r2SCAN+U predicts that Mn5O8Zn3 (space group P1, #1) has a frequency of the highest optical mode at q = 0 neglecting LO–TO splitting of 530 1/cm, a strength of the most intense infrared absorption line normalised to the summed strength of all lines of 34 %, a band strength A of the most intense infrared absorption of 2790 km/mol per formula unit and a total IR intensity per unit volume of 40.01 km/mol per Å³.
r²SCAN gives Th2CdP2O2 (space group P-4m2) a V/N of 19.5 Å³/atom.
r²SCAN predicts that B2LuMn3 (space group P6/mmm, #191) has a total magnetic moment per atom of 1.10 μB/atom.
LDA gives BaLaScZrO6 (space group C2/m) a V/N of 13.4 Å³/atom.